DFT results

MoRuV6 (space group P4/mmm) by LDA (VWN) → DOS within ~0.2 eV of EF 0.962 states/eV per atom
CuHgTlTe3 (space group Cm) by PET-OMAD-S (machine-learned potential) → G_Hill 14.08 GPa, Young's modulus E in the Hill approximation 38.11 GPa, ν (Hill average) 0.354, polycrystalline longitudinal elastic wave velocity vl 2.905 km/s, aggregate shear-wave velocity VS 1.382 km/s, elastic-constant Debye temperature TD 145.8 K